Calculated properties

* Cu3Au-type ZnPt3: DFT (PBE) D(E) averaged from about 0.2 eV below to about 0.2 eV above EF 0.847 states/eV per atom, mean Fermi velocity ⟨vF⟩ 4.500 10⁵ m/s, shear modulus (VRH average) 72.65 GPa, VRH-averaged elastic modulus E 195.8 GPa, c11 276.5 GPa, c12 183.6 GPa